Computed values

1. adsorbed Al(C2H5)Cl on the Al/Cu-terminated (001) facet of the η2 phase of CuAl (lattice parameters a > c > b): RPBE//rev-vdW-DF2 (remark: the same calculation in rev-vdW-DF2 missed its lab check) formation energy w.r.t. Al(s) + CH4(g) + HCl(g) + H2(g) -0.03 eV
2. silicon-I, Te–F defect pair (Te_Si–F_i), charge 0, spin 1/2, about C3v symmetry, nucleus: Si with 4 Si at 2.36 Å, 4.49 Å from the atom with the most spin, mean of 3 alike: r2SCAN on HSE06 geometries (remark: the cell is far too small for this state; sensitive to the k-mesh; the isotropic part lacks core polarization) Fermi-contact hyperfine coupling a for silicon-29 -23.5 MHz, anisotropic ²⁹Si hyperfine constant b (A∥ = a + 2b) -0.03 MHz